Within RPBE, diffusion of the pair of substitutional B and a vacancy on Si sites along the (011) twin boundary in C54 TiSi2 (with a the shortest axis and c the longest) (remark: not checked against measurements) is found to have a migration barrier (along [100]) of 1.18 eV, a migration barrier (along [01-1]) of 0.83 eV, a migration barrier in the easiest direction minus the bulk's of -0.04 eV and a migration barrier in the easiest direction minus the bulk's, plus the segregation energy of -0.50 eV.
The recoil ejection of Cu from the surface of initially bare Cu(111), then modified (added H: 4.6 per nm²) (kick along the outward normal to the Cu atom, which has 9 Cu-Cu and 2 Cu-H bonds to the surface and lies 0.91 Å below the highest atom, 0.66 nm² cell at 0 K, one trajectory after a recoil of 5.359 eV) was studied in r2SCAN molecular dynamics, where its kinetic energy of the Cu along the normal (at 13.99 fs) equals 5.07 eV, its kinetic energy of the Cu along the normal (at 27.19 fs) equals 4.64 eV, its kinetic energy of the Cu along the normal (at 40.39 fs) equals 3.96 eV, its kinetic energy of the Cu along the normal (at 55.79 fs) equals 2.97 eV, its kinetic energy of the Cu along the normal (at 73.39 fs) equals 2.00 eV and its kinetic energy of the Cu along the normal (at 97.59 fs) equals 0.95 eV.
gaseous ZnMe(OH) (name: hydroxo(methyl)zinc) was studied in binary-encounter-Bethe (BEB) theory on G0W0 levels//ωB97X-D3(BJ) (remark: not checked against measurements), where its total electron-impact ionization cross section at 100 eV equals 8.18 Å², its total electron-impact ionization cross section at 200 eV equals 7.15 Å², its total electron-impact ionization cross section at 500 eV equals 4.70 Å² and its total electron-impact ionization cross section at 1000 eV equals 3.02 Å².
Within hybrid DFT (HSE06), the complex formed by a lanthanum atom occupying a hafnium lattice site and a titanium atom occupying a hafnium lattice site (La_Hf–Ti_Hf) in HfZrO4 (Pc, no. 7) (polar orthorhombic phase, Hf and Zr in alternate (001) planes, charge 0, spin 1/2, about C1 symmetry, nucleus: O with 1 Hf at 2.13 Å, 1 Ti at 2.16 Å, 1 O at 2.23 Å and 1 Zr at 2.26 Å, with the most spin) (remark: a lower, rearranged state exists) is found to have a principal ¹⁷O hyperfine value (smallest in size) of 33.8 MHz, a principal ¹⁷O hyperfine value (middle in size) of 36.1 MHz, a principal ¹⁷O hyperfine value (largest in size) of -258 MHz and a core-polarization part of the isotropic ¹⁷O hyperfine coupling of 84.7 MHz.